Calculated properties

- ordered Sn0.5Ge0.5O2 [I-4m2, #119]: r2SCAN meta-GGA (remark: doubtful: two programs disagree under PBEsol) average lattice thermal conductivity at 300 K 14.29 W/(m·K), κ_lat ⊥ c at 300 K 15.21 W/(m·K), lattice contribution to the c-axis thermal conductivity at 300 K 12.43 W/(m·K), mean phonon thermal conductivity κ_ph at 300 K, excluding phonon-isotope scattering 14.50 W/(m·K)
- MnFeSi8 (manganese iron silicide) [Cmmm, #65]: PBEsol+DMFT maximum long-time d-shell magnetic moment in the paramagnetic phase 0.647 μB, max. d-shell μ_inst 1.848 μB, m*/m_band 1.484